HSE06 hybrid DFT run on PtPdZn4 (1 0 0) in C2/m, 16.2 Å thick film finished: calculated band gap = 0.00 eV
DFT (PBEsol) run on Ga5N2P2As in Imm2 finished: formation energy = -0.26 eV per atom
DFT (PBEsol) run on HfPdZn4 (1 0 1) in P4/mmm, 11.5 Å thick film finished: surface energy = 1.65 J/m²
MACE-MPA-0 (machine-learned potential) run on SnSi5 in P3m1, neutral Sn vacancy (site 2 of 2), 36-atom cell, Sn-rich (remark: doubtful: a label or description may not fit the structure that was computed) finished: formation energy = 0.60 eV
HSEsol run on ordered Sn0.0625Ge0.75Si0.1875 in P3m1, neutral Ge vacancy (site 5 of 12), calculated in a cell of 64 atoms (remark: doubtful: the moment doesn't fit the electron count, so bands are partly filled on this k-mesh) finished: calculated gap between filled and empty levels = 0.000 eV, net spin moment of the cell = 1.5 μB, largest spin moment on one atom = 0.241 μB
DFT (PBEsol) run on Ti2NbNi3Cu3Al3 in Imm2 finished: longitudinal speed of sound in a polycrystal = 6.167 km/s, transverse speed of sound in a polycrystal = 3.096 km/s, elastic Debye temperature = 440.1 K
r2SCAN meta-GGA run on CaPdPtGe2 in I-4m2 finished: formation energy = -0.77 eV per atom
HSE06 hybrid DFT run on Mg3Y3Ag2Zn in P31m, neutral Zn on the Ag site, relative to the pure elements, supercell of 27 atoms (remark: doubtful: it includes the strain energy of another functional's geometry) finished: formation energy = -0.08 eV
r2SCAN meta-GGA run on τ-MnAl in P4/mmm, V substituting for Al, 1 in 16 (remark: doubtful) finished: lattice constant a = 2.734 Å, lattice constant c = 3.582 Å, mean distance from the doped site to its 12 nearest neighbours = 2.664 Å, change in volume per atom = -0.073 %
r²SCAN+rVV10 run on Ba3Hf3AsP5 in Cm finished: density of states within about 0.4 eV of the Fermi level = 0.157 states/eV per atom, energy of mixing from BaHfAs2 and BaHfP2 in the R-3m structure = 1.442 meV/atom
optPBE-vdW run on Mg4RhAu2Ag (11-20) in R-3m, 11.3 Å thick film finished: density of states within about 0.2 eV of the Fermi level = 0.372 states/eV per atom
PBEsol+DMFT run on AgCu2GaS4 in I-42m finished: largest lasting moment of a d shell in the paramagnet = 0.027 μB, largest instantaneous moment of a d shell = 0.454 μB
revTPSS run on Fr2WF6 in Fm-3m, neutral interstitial Fr, calculated in a cell of 36 atoms (remark: doubtful: the average over energy may be far from the value at the Fermi level itself, and can even change the other way) finished: density of states within about 0.4 eV of the Fermi level = 0.907 states/eV per atom
PET-OMat-S (machine-learned potential) run on YSc5InN7 in Cm, neutral N vacancy (site 7 of 7), 28-atom cell, from the pure elements finished: formation energy = 3.67 eV
r²SCAN+D3(BJ) run on La2TiZnBi2O2 in P-4m2 finished: density of states within about 0.4 eV of the Fermi level = 0.585 states/eV per atom
r2SCAN meta-GGA run on Zr5C4N in C2/m, Ge substituting for C (site 2 of 2), 1 in 12 finished: density of states within about 0.4 eV of the Fermi level = 0.187 states/eV per atom